Calculated properties

With GGA-PBEsol, we obtain for BaPt5 (P6/mmm, No. 191) an enthalpy of formation of -0.47 eV atom⁻¹.
With r²SCAN, we obtain for HfTa2V3C6 (P4/mmm) a D_calc of 10.21 g cm⁻³, a mean nearest-neighbour distance of 2.164 Å, an a of 3.091 Å, a unit-cell parameter c of 13.03 Å and an average nearest-neighbor distance at the 6-coordinate V site of 2.181 Å.
Calculations on Ga5PAs2Sb2 (R3m, No. 160) with PET-MAD-S 1.6 (machine-learned potential) yield a G_Hill of 36.84 GPa, an E_Hill of 91.59 GPa, a second-order elastic constant C11 of 111.9 GPa, a second-order elastic constant C12 of 34.15 GPa, a second-order elastic constant C13 of 28.81 GPa and a second-order elastic constant C33 of 127.5 GPa.
Calculations on Ca3Tl3SeS2Cl3 (Cm) with rVV10 yield an orientationally averaged effective hole mass (harmonic average) of 0.672 m₀, a G_Hill of 12.78 GPa, an E_Hill of 33.22 GPa, a maximum zone-centre vibrational frequency of the computational cell of 242.3 cm-1, an energy of mixing ΔE_mix (reference states: CaTlSeCl and CaTlSCl, both in space group R3m) of -0.223 meV/atom and a Poisson's ratio νH in the Hill approximation of 0.300.
Calculations on Sr2Au (Fm-3m, No. 225) with N12 yield an enthalpy of formation of -0.29 eV atom⁻¹.
With HSE, we obtain for La3Tl3S3TeSe2 (Cm, No. 8) an enthalpy of formation of -1.60 eV atom⁻¹.
With DFT-LDA, we obtain for CsClI6 (R-3m, No. 166) a softest optical mode frequency at q = 0 (negative if unstable) of -54.60 cm-1.
Calculations on BaSr2Y4O9 (R3, No. 146) with GGA-PBEsol (remark: doubtful) yield an orientationally averaged effective hole mass (harmonic average) of 1.616 m₀.